With HSE06 on r²SCAN+rVV10 geometries, we obtain for a 5-layer stack of MoS2 in AbA BcB CaC AcA BaB stacking (site letters run upward through the stack, cations lowercase and anions uppercase) (remark: not checked against measurements) a K-valley conduction band edge Ec relative to the vacuum level on the upper side of -4.266 eV, a proportion of the conduction-band-edge state localised in layer 1 from the bottom of 100 %, a proportion of the conduction-band-edge state localised in layer 2 from the bottom of 0.00 %, a proportion of the conduction-band-edge state localised in layer 3 from the bottom of 0.00 %, a proportion of the conduction-band-edge state localised in layer 4 from the bottom of 0.00 % and a proportion of the conduction-band-edge state localised in layer 5 from the bottom of 0.00 %.